{"compound": "α-AlF3(01-12) at its sixfold-coordinated site", "system": "ligand transfer F* + AlCl(CH3)2 → CH3* + AlFCl(CH3), which hands CH3 to a top Al atom (originally bonded to 6 F; already with 2 CH3 in place of as many F), 1.92 nm² slab cell", "method": "rev-vdW-DF2//r²SCAN+rVV10", "remark": "not checked against measurements", "adsorption energy of the unreacted molecule (negative = exothermic) [eV]": -1.81}
{"compound": "α-cristobalite SiO2(101) at a hydroxyl coverage of 4.9 nm⁻² (one OH per silanol Si)", "system": "reaction O-AlMe(OiPr)* + NH2 → O-AlMe(OCMe2)* + NH3 (hydrogen abstraction by a radical; following O-H* + AlMe2(OiPr) → O-AlMe(OiPr)* + CH4; the grafted Al is bonded to one O and one OH of the surface), A_cell = 1.63 nm²", "method": "RPBE//r²SCAN+rVV10", "remark": "not checked against measurements; no other adsorption site was searched", "energy of adsorption of the unreacted species (exothermic taken as negative) [eV]": -0.37}
{"compound": "β-Si3N4(0001) surface terminated with 6.0 F and 6.0 NH per nm²", "system": "ligand transfer F* + SiCl2(CH3)2 → Cl* + SiFCl(CH3)2, which hands Cl to a top Si atom (originally bonded to 3 N and 1 F), 1.50 nm² slab cell", "method": "HSE06-D3(BJ)//r²SCAN+rVV10", "remark": "not checked against measurements", "adsorption energy of the unreacted molecule (negative = exothermic) [eV]": -0.49, "ΔE_rxn (separated reactants → separated products) [eV]": 0.11, "reaction energy before product desorption, relative to the separated reactants [eV]": -0.44, "reaction energy of the product desorption step [eV]": 0.55}
{"compound": "bare Al(111)", "system": "reaction GeH4 → GeH3* + H* (dissociative adsorption), 1.10 nm² cell", "method": "rev-vdW-DF2//r²SCAN+rVV10", "remark": "not checked against measurements", "precursor-state adsorption energy before reaction (negative = bound) [eV]": -0.20, "product energy referenced to the separated reactants [eV]": -0.12}
{"compound": "amorphous Si2N2O with 1.7 NH2, 3.4 OH and 3.4 NH per nm²", "system": "etch step (*N)(*O)2SiF + HF(g) → (*O)2SiF2 + *NH (HF breaking the Si-N back bond), at the Si that starts bonded to F at 1.59, O at 1.62, O at 1.62 and N at 1.70 Å, whose 1.70 Å bond breaks, 1.18 nm² cell", "method": "HSE06-D3(BJ)//r²SCAN+rVV10", "remark": "not checked against measurements; one patch of a glass that a learned potential made; one site of one small amorphous model; the surface is metastable, as it has a lower form", "adsorption energy of the pre-reaction complex (negative if exothermic) [eV]": -0.76}
{"compound": "fluorinated anatase TiO2(001), with 4.7 terminal F per nm²", "system": "etch step HBr(g) → Br (on 1 Ti) + H (on 1 O), with the surface's Ti-F formed (HBr splitting its H-Br bond, starting over Ti and O), 1.28 nm² cell", "method": "HSE06-D3(BJ)//r²SCAN+rVV10", "remark": "not checked against measurements", "adsorption energy of the unreacted molecule (negative = exothermic) [eV]": -0.37, "energy of reaction, separated reactants to product [eV]": -0.75}
{"compound": "bare In0.5Ga0.5As(110) slab", "system": "etch step CHF3(g) → CHF2 (on 1 As) + F (on 1 Ga) (CHF3 breaking its C-F bond), A_cell = 1.46 nm²", "method": "RPBE//r²SCAN+rVV10", "remark": "not checked against measurements; the alloy is an ordered stand-in", "adsorption energy of the pre-reaction complex (negative if exothermic) [eV]": 0.11, "relative energy of the product (separated reactants = 0) [eV]": -0.12}
{"compound": "OH-covered bixbyite In2O3(111), bridging OH site density 3.4 per nm²", "system": "reaction O-H* + InMe2(dmp) → O-InMe(dmp)* + CH4 (first ligand exchange; dmp = 3-dimethylaminopropyl), in-plane supercell area 1.78 nm²", "method": "r²SCAN+rVV10", "remark": "not checked against measurements; a bond of the adsorbed molecule has already changed", "precursor-state adsorption energy before reaction (negative = bound) [eV]": -1.46}
{"compound": "Ge(110) capped by a monolayer of F, one on each topmost Ge", "system": "etch step (*Ge)GeF3 + Br(g) → *Ge• + GeBrF3(g) (Br• breaking the last Ge-Ge back bond; once the site has reacted with 2 F2), 1.36 nm² slab cell", "method": "r²SCAN+rVV10", "remark": "not checked against measurements; without the halogen atom's spin-orbit coupling", "adsorption energy of the unreacted molecule (negative = exothermic) [eV]": -0.18}
{"compound": "clean InP(110) surface", "system": "reaction AsH2C(CH3)3(g) → AsHC(CH3)3* + H* (dissociative adsorption; AsHC(CH3)3 goes to the In atom and H to the P atom) at two top atoms that face each other across a trough (bare In and bare P), A_cell = 1.47 nm²", "method": "RPBE//r²SCAN+rVV10", "remark": "not checked against measurements", "energy of adsorption of the unreacted species (exothermic taken as negative) [eV]": -0.12, "final-state energy referenced to the separated reactants [eV]": -0.01}
{"compound": "clean AlN(10-10) surface", "system": "reaction B(C2H5)3(g) → B(C2H5)2* + C2H5* (dissociative adsorption; B(C2H5)2 goes to the N atom and C2H5 to the Al atom) at two bonded surface atoms (bare Al and bare N), A_cell = 1.23 nm²", "method": "RPBE//r²SCAN+rVV10", "remark": "not checked against measurements", "energy of adsorption of the unreacted species (exothermic taken as negative) [eV]": -0.15, "final-state energy referenced to the separated reactants [eV]": -0.59}
{"compound": "clean Cu(110)", "system": "reaction H2 → H* + H* (dissociative adsorption), in-plane supercell area 1.08 nm²", "method": "RPBE//r²SCAN+rVV10", "remark": "not checked against measurements", "precursor-state adsorption energy before reaction (negative = bound) [eV]": 0.19, "product energy referenced to the separated reactants [eV]": -0.08}
{"compound": "bare α-Al2O3(0001)", "system": "etch step CF3I(g) → CF3 (on 1 O) + I (on 1 Al), with the surface's O-Al and O-Al formed (CF3I breaking its C-I bond), 1.37 nm² cell", "method": "HSE06-D3(BJ)//r²SCAN+rVV10", "remark": "not checked against measurements", "adsorption energy of the pre-reaction complex (negative if exothermic) [eV]": -0.73, "relative energy of the product (separated reactants = 0) [eV]": -1.74}
{"compound": "La2O3 (0001) (hexagonal, hydroxylated, 10.0 OH/nm²)", "system": "reaction O-H* + LaCp3 → O-La(C5H5)2* + CpH (first ligand exchange), in-plane supercell area 1.20 nm²", "method": "HSE06-D3(BJ)//r²SCAN+rVV10", "remark": "not checked against measurements", "precursor-state adsorption energy before reaction (negative = bound) [eV]": -2.40, "ΔE_rxn from the separated reactants to the separated products [eV]": -1.18, "best-site reaction energy including product desorption, from separated reactants to separated products (best of the sites found) [eV]": -1.44, "reaction energy ΔE, separated reactants → adsorbed products (before desorption) [eV]": -1.92, "E_des (product) [eV]": 0.74}
{"compound": "otherwise H-covered InN(0001)", "system": "reaction H2(g) + Cl* → H* + HCl(g) (exchange with a surface group; the molecule's H atom bonds to the surface group's Cl atom, and the rest of the molecule stays on the surface) at a surface In atom, H on three top atoms in four, a neighbouring In bears H, 1.30 nm² cell", "method": "HSE06-D3(BJ)//r²SCAN+rVV10", "remark": "not checked against measurements", "precursor-state adsorption energy before reaction (negative = bound) [eV]": -0.21, "ΔE_rxn from the separated reactants to the separated products [eV]": 1.35}
{"compound": "Si(100)-(2×1), with one F on each dimer atom", "system": "etch step (*Si)2(*SiF)SiF + Cl2(g) → (*Si)2SiClF + *SiClF (Cl2 breaking the Si-Si dimer bond), 1.18 nm² cell", "method": "HSE06-D3(BJ)//r²SCAN+rVV10", "remark": "not checked against measurements", "adsorption energy of the pre-reaction complex (negative if exothermic) [eV]": -0.21}
{"compound": "clean InAs(001)-β2(2×4)", "system": "reaction GaCl3(g) → GaCl2* + Cl* (dissociative adsorption; GaCl2 goes to the As atom and Cl to the In atom) at a threefold atom at the trench's edge and the dimer atom that it bears (bare In and bare As), 2.96 nm² cell", "method": "rev-vdW-DF2//r²SCAN+rVV10", "remark": "not checked against measurements", "precursor-state adsorption energy before reaction (negative = bound) [eV]": -1.49, "product energy referenced to the separated reactants [eV]": -0.91}
{"compound": "bare monoclinic HfO2(-111)", "system": "ligand transfer O* + SOF2 → O-SOF* + F*, which hands F to a top Hf atom (originally bonded to 6 O), 1.31 nm² cell", "method": "r²SCAN+rVV10", "remark": "not checked against measurements", "adsorption energy of the unreacted molecule (negative = exothermic) [eV]": -1.14, "energy of reaction, separated reactants to product [eV]": -2.72}
{"compound": "otherwise clean AlAs(110)", "system": "reaction H2(g) + Cl* → H* + HCl(g) (exchange with a surface group; the molecule's H atom bonds to the surface group's Cl atom, and the rest of the molecule stays on the surface) at a surface Al atom, a neighbouring As bears H, 1.36 nm² cell", "method": "HSE06-D3(BJ)//r²SCAN+rVV10", "remark": "not checked against measurements", "precursor-state adsorption energy before reaction (negative = bound) [eV]": -0.20, "ΔE_rxn from the separated reactants to the separated products [eV]": 1.57}
{"compound": "hydroxylated wurtzite ZnO(0001), with 5.6 bridging OH per nm²", "system": "reaction OH* + phenol → OPh* + H2O (surface group's replacement), 1.08 nm² cell", "method": "RPBE//r²SCAN+rVV10", "remark": "not checked against measurements; the polar slab has an unscreened field", "precursor-state adsorption energy before reaction (negative = bound) [eV]": 0.00, "best-site reaction energy including product desorption, from separated reactants to separated products (best of the sites found) [eV]": 0.08}
{"compound": "bare 4H-SiC(11-20)", "system": "etch step COF2(g) → CO (on 1 C) + 2 F (each on 1 Si) (COF2 breaking its C-F bond), 1.07 nm² cell", "method": "r²SCAN+rVV10", "remark": "not checked against measurements", "adsorption energy of the unreacted molecule (negative = exothermic) [eV]": -0.38, "energy of reaction, separated reactants to product [eV]": -5.03}
{"compound": "bare tetragonal W2N(001), of the β-Mo2N type", "system": "etch step *W + *NH2 + HF(g) → *W-F + NH3(g) (HF turning NH2 into NH3; once the site has reacted with 2 HF), 1.46 nm² slab cell", "method": "r²SCAN+rVV10", "remark": "not checked against measurements; the surface is metastable, as it has a lower form", "adsorption energy of the unreacted molecule (negative = exothermic) [eV]": -0.92, "ΔE_rxn (separated reactants → separated products) [eV]": 0.44, "reaction energy before product desorption, relative to the separated reactants [eV]": -1.53}
{"compound": "clean GaP (001) 2×4 mixed-dimer structure", "system": "reaction Zn(C2H5)2(g) → ZnC2H5* + C2H5* (dissociative adsorption; ZnC2H5 goes to the P atom and C2H5 to the Ga atom) at the two atoms of one dimer (bare Ga and bare P), A_cell = 2.36 nm²", "method": "HSE06-D3(BJ)//r²SCAN+rVV10", "remark": "not checked against measurements", "energy of adsorption of the unreacted species (exothermic taken as negative) [eV]": -0.88, "final-state energy referenced to the separated reactants [eV]": -1.75}
{"compound": "hydroxyl-terminated β-Ga2O3(010), 5.8 terminal OH and 5.8 bridging OH per nm²", "system": "reaction O-H* + Sn(OMe)4 → O-Sn(OMe)3* + MeOH (first ligand exchange), in-plane supercell area 1.37 nm²", "method": "rev-vdW-DF2//r²SCAN+rVV10", "remark": "not checked against measurements; other bonds change too", "precursor-state adsorption energy before reaction (negative = bound) [eV]": -3.21}
{"compound": "H-covered 3C-SiC(001)-2×1", "system": "reaction Cl(g) + H* → HCl(g) (abstraction by a radical) at a surface Si atom, 1.52 nm² cell", "method": "HSE06-D3(BJ)//r²SCAN+rVV10", "remark": "not checked against measurements; an electron probably moves on adsorption; the surface has already gained unpaired spins", "precursor-state adsorption energy before reaction (negative = bound) [eV]": -1.29}
{"compound": "clean GaAs(110) surface", "system": "reaction NH3(g) → NH2* + H* (dissociative adsorption; NH2 goes to the Ga atom and H to the As atom) at two bonded surface atoms (bare Ga and bare As), in-plane supercell area 1.35 nm²", "method": "RPBE//r²SCAN+rVV10", "remark": "not checked against measurements", "precursor-state adsorption energy before reaction (negative = bound) [eV]": -0.71, "product energy referenced to the separated reactants [eV]": 0.36}
{"compound": "LaCl3(10-10)", "system": "ligand transfer Cl* + Hacac → acac* + HCl, which hands acac to a top La atom (originally bonded to 8 Cl), 1.96 nm² cell", "method": "rev-vdW-DF2//r²SCAN+rVV10", "remark": "not checked against measurements", "adsorption energy of the unreacted molecule (negative = exothermic) [eV]": -1.18, "ΔE_rxn (separated reactants → separated products) [eV]": -0.22, "reaction energy before product desorption, relative to the separated reactants [eV]": -0.47, "reaction energy of the product desorption step [eV]": 0.25}
{"compound": "LaF3(0001)", "system": "ligand transfer F* + Al(NMe2)3 → NMe2* + AlF(NMe2)2, which hands NMe2 to a top La atom (originally bonded to 9 F), 1.33 nm² cell", "method": "RPBE//r²SCAN+rVV10", "remark": "not checked against measurements", "adsorption energy of the unreacted molecule (negative = exothermic) [eV]": 0.03, "ΔE_rxn (separated reactants → separated products) [eV]": 1.09, "reaction energy before product desorption, relative to the separated reactants [eV]": 1.39, "reaction energy of the product desorption step [eV]": -0.30}
{"compound": "β-ZrF4(100) with one added ZrF4 unit", "system": "ligand transfer F* + HI → I* + HF, which hands I to the added Zr atom (originally bonded to 6 F), 1.54 nm² cell", "method": "RPBE//r²SCAN+rVV10", "remark": "not checked against measurements", "adsorption energy of the unreacted molecule (negative = exothermic) [eV]": 0.10, "ΔE_rxn (separated reactants → separated products) [eV]": 0.55, "reaction energy before product desorption, relative to the separated reactants [eV]": 0.38, "reaction energy of the product desorption step [eV]": 0.17}
{"compound": "bare diamond(100), with symmetric dimers (2×1)", "system": "etch step XeF2(g) → F (on 1 C) + XeF (on 1 C) (XeF2 breaking its Xe-F bond), 1.01 nm² cell", "method": "rev-vdW-DF2//r²SCAN+rVV10", "remark": "not checked against measurements; its electronic state is in doubt; r2SCAN+rVV10's magnetism here may be an artefact", "adsorption energy of the pre-reaction complex (negative if exothermic) [eV]": -0.32, "relative energy of the product (separated reactants = 0) [eV]": -2.23}
{"compound": "H-terminated Si0.5Ge0.5(100)-(2×1) with one H per dimer atom", "system": "etch step (*Ge)(*Si)(*SiH)GeH + HF(g) → (*Ge)(*Si)GeHF + *SiH2 (HF breaking the Ge-Si dimer bond), Ge bound before reaction to one H (1.54 Å), two Si (2.40 and 2.46 Å) and another Ge (2.44 Å), of which the 2.46 Å bond breaks, 1.22 nm² in-plane cell", "method": "HSE06-D3(BJ)//r²SCAN+rVV10 with a ωB97M-V cluster correction", "remark": "not checked against measurements; one random arrangement of the alloy", "adsorption energy of the pre-reaction complex (negative if exothermic) [eV]": -0.20, "relative energy of the product (separated reactants = 0) [eV]": -0.48}
{"compound": "clean Ir(111)", "system": "etch step CH3Cl(g) → CH3 (on 1 Ir) + Cl (on 3 Ir) (CH3Cl breaking its C-Cl bond), 1.02 nm² slab cell", "method": "rev-vdW-DF2//r²SCAN+rVV10", "remark": "not checked against measurements", "adsorption energy of the unreacted molecule (negative = exothermic) [eV]": -0.51, "energy of reaction, separated reactants to product [eV]": -1.34}